DFT results

BaFe₂Se₃ (Pm), (100) slab, Se termination above Ba, from the bulk band edges by HSE06 -> electron affinity χ 3.6 eV
La₃MoO₇ (Cmcm), (110) slab, a half-occupied layer of O termination above 3 O, from the bulk band edges by HSE06 -> electron affinity χ 3.4 eV
GeVTe₆ (C2/m), (100) slab, 2 Te termination above 2 Te and Te, from the bulk band edges by HSE06 -> electron affinity χ 4.4 eV
PbSe2 (Pa-3), (110) surface, ending in PbSe2 (out of Pb2Se2) over Se, from the bulk band edges by r2SCAN+rVV10 -> electron affinity χ 3.7 eV
CsFe₂Se₃ (Cmcm), (130) slab, Se termination above Se, from the bulk band edges by HSE06 -> electron affinity χ 3.8 eV
In7Se10 (R32), (11-20) surface, ending in Se over 2 Se, from the bulk band edges by HSE06 -> electron affinity χ 4.3 eV
MgAl₂O₄ spinel (Fd-3m), (100) slab, a half-occupied layer of Mg termination above 2 O, from the bulk band edges by r²SCAN -> electron affinity χ 0.6 eV
SrCa5O6 (C2/m), (111) surface, ending in Ca2O2 over SrCaO2, from the bulk band edges by r²SCAN -> electron affinity χ 0.2 eV